Calculated properties

1. tetragonal Cs5AgBr4 (I4/mmm): r2SCAN orientationally averaged effective hole mass (harmonic average) 0.722 m_0